Computed values

trigonal ZrSnS$_3$Se (P3m1, No. 156), at 6 GPa by PBE+D3(BJ) -> unit-cell parameter a 3.585 Å, unit-cell parameter c 10.98 Å, density ρ 5.230 g cm⁻³, average nearest-neighbor distance 2.551 Å, shortest bond length from Se to its first coordination sphere 2.655 Å, longest Se bond length in the first coordination shell 2.655 Å
orthorhombic Cs$_2$Au$_2$I$_3$Cl$_3$ (Fmm2, No. 42), -3.6% uniaxial strain along [001], other dimensions held by PBE0@PBE -> calculated band gap 1.69 eV